Computed values

monoclinic BaPtO3 (space group C2/m) by r2SCAN => hole mass (at 4° from c) 1.3 m_e, hole mass (at 4° from the normal to the bc plane) 5.0 m_e, hole mass (along b) 5.7 m_e
KAu(NO3)4 (space group P21/c) by r2SCAN => hole mass (at 14° from c) 33 m_e, hole mass (along b) 42 m_e
BPSe4 (space group P222) by r²SCAN+rVV10 => hole mass (along c) 1.1 m_e, hole mass (along a) 1.4 m_e, hole mass (along b) 1.5 m_e
monoclinic RbScP2S7 (space group C2) by r²SCAN+rVV10 => hole mass (at 7° from [10−1]) 1.3 m_e, hole mass (at 10° from [101]) 2.5 m_e, hole mass (along b) 5.1 m_e
triclinic C30H20Cu4N2O16 (space group P-1) by r²SCAN+rVV10 => hole mass (at 11° from the normal to the bc plane) 40 m_e
trigonal Tm2CBrCl (space group P3m1) by r²SCAN+rVV10 => hole mass (in the ab plane) 1.5 m_e, hole mass (along c) 34 m_e
hexagonal LiSrP (space group P-6m2) by r2SCAN => hole mass (in the ab plane) 0.56 m_e, hole mass (along c) 1.0 m_e
monoclinic K2WBr4F2 (space group C2/m) by r²SCAN+U+rVV10 => hole mass (at 10° from the normal to the bc plane) 3.1 m_e, hole mass (along b) 8.6 m_e, hole mass (at 10° from c) 9.4 m_e
monoclinic TeOF2 (space group P21) by r²SCAN+rVV10 => hole mass (along b) 1.7 m_e, hole mass (at 2° from [10−1]) 2.7 m_e, hole mass (along [101]) 6.8 m_e
ZnMnF5 (space group P21/c) by r²SCAN+U => hole mass (along b) 18 m_e, hole mass (at 6° from the normal to the ab plane) 29 m_e
monoclinic TlMo3O8 (space group C2/m) by r²SCAN+U => hole mass (along a) 1.6 m_e, hole mass (along b) 4.2 m_e
monoclinic Ca6Sb3P (space group P21/c) by r²SCAN+rVV10 => hole mass (at 17° from c) 0.59 m_e, hole mass (along b) 1.4 m_e, hole mass (at 17° from the normal to the bc plane) 2.9 m_e
triclinic SrMoO3 (space group P-1) by r²SCAN+U => hole mass (at 42° from the normal to the ab plane) 1.5 m_e, hole mass (at 21° from the normal to the ac plane) 1.6 m_e
orthorhombic NaAlOSe (space group Pmc21) by r2SCAN => hole mass (along a) 1.3 m_e, hole mass (along c) 2.1 m_e, hole mass (along b) 2.1 m_e
trigonal Na2SnBr6 (space group P-31m) by r²SCAN+rVV10 => hole mass (in the ab plane) 8.1 m_e, hole mass (along c) 1.0 m_e
orthorhombic K2AgVSe4 (space group Fddd) by r²SCAN+rVV10 => hole mass (along a) 0.66 m_e, hole mass (along b) 1.3 m_e, hole mass (along c) 2.2 m_e